DFT results

compound, symmetry, method, powder average of the second-order non-linear coefficient d at zero frequency [pm/V], maximum co-polarised NLO coefficient d in the static limit [pm/V]
tetragonal SnGaLiSe4, I-4, "r2SCAN, static, by perturbation theory", 35.26, 48.17
TlNbTeO5, Cc, "r2SCAN, static, by perturbation theory", 7.38, 9.90
ZnH2, I-42d, "r2SCAN, static, by perturbation theory", 2.05, 2.79
VReO6, C2, "r2SCAN, static, by perturbation theory", 7.18, 12.04
monoclinic KTeF5, Cm, "r2SCAN, static, by perturbation theory", 0.38, 0.63
CaBe(CO3)2, C2, "r2SCAN, static, by perturbation theory", 1.60, 2.47
rhombohedral Hg3MgF6, R32, "r2SCAN, static, by perturbation theory", 2.70, 3.91
monoclinic MoNbO5Cl, Cm, "r2SCAN, static, by perturbation theory", 18.07, 32.23
triclinic GaAsP2O8, P1, "r2SCAN, static, by perturbation theory", 1.26, 2.42
cubic CaSiH6, F-43m, "r2SCAN, static, by perturbation theory", 7.69, 10.51
TlSnIF2, Cm, "r2SCAN, static, by perturbation theory", 6.79, 11.67
triclinic Li4Si2B2O9, P1, "r2SCAN, static, by perturbation theory", 0.23, 0.40
tetragonal KH4Cl5, I-42m, "r2SCAN, static, by perturbation theory", 0.93, 1.27
SrBe(CO3)2, C2, "r2SCAN, static, by perturbation theory", 1.46, 2.01
tetragonal Ga4GeS4, I-4, "r2SCAN, static, by perturbation theory", 27.31, 37.31
hexagonal H2Si2O3, P6mm, "r2SCAN, static, by perturbation theory", 0.63, 0.80